Simulation summary

Task: estimate the WC result for GaAlAsSb (010) (Pmm2, orthorhombic) (18.8 Å film).
Answer: computed band gap E<sub>g</sub> 0.58 eV

Task: estimate the HISS result for a 2D form of RhTeBr (P3m1, trigonal) (3 layers).
Answer: computed band gap E<sub>g</sub> 1.26 eV

Q: What does HSE06 give for PdPS (001) (P2<sub>1</sub>3, cubic) (11.6 Å film)?
A: The computed band gap E<sub>g</sub> is 0.28 eV.
Measurements on bulk PdPS (Pbcn) find a band gap of 1.4 eV (single crystal, 300 to 450 K, thermal gap, twice the activation energy, resistivity vs temperature).

Task: estimate the HSE03 result for La<sub>3</sub>NTeSe (110) (P2<sub>1</sub>/m, monoclinic) (7.6 Å film).
Answer: computed band gap E<sub>g</sub> 0.00 eV